Simulation summary

Crystal; Space group; Method; Formation energy [eV per atom]; measured
KScW2O8 (potassium scandium tungstate); C2/c; r2SCAN meta-GGA; -2.72; -
O5SnV2; Pmmn; r2SCAN+rVV10; -2.33; -
O4PtV; I4_1md; PBE+U; -1.67; -
Li2SiZn; F-43m; r2SCAN meta-GGA; -0.29; -
YGa3; Pm-3m; r2SCAN meta-GGA; -0.54; -
ScIrPt2; P4/mmm; r2SCAN meta-GGA; -0.93; -
MgFe2O4; Imma; r2SCAN+U; -2.11; MgFe2O4 (Fd-3m): formation enthalpy = -349.9 kcal/mol (298 K)
NaMnO2 (sodium manganese dioxide); I4_1/amd; r2SCAN+U; -2.02; -
Ba2O6SrU; P2_1/c; r2SCAN meta-GGA; -3.35; Ba2O6SrU (perovskite type): formation enthalpy = -3257.3 kJ/mol (298.15 K, solution calorimetry)
PtScY; Pnma; r2SCAN meta-GGA; -1.06; -
F4NiRb; I4/mcm; r2SCAN meta-GGA; -2.40; -
AlMn2N4; Fd-3m; r2SCAN meta-GGA; -0.62; -
BaPbRh2; R-3m; r2SCAN meta-GGA; -0.31; -
Ca2H6Ru; Fm-3m; r2SCAN meta-GGA; -0.71; -
Ta2Be17; R-3m; r2SCAN meta-GGA; -0.20; -
Gd2HfOs6; R-3m; r2SCAN meta-GGA; -0.26; -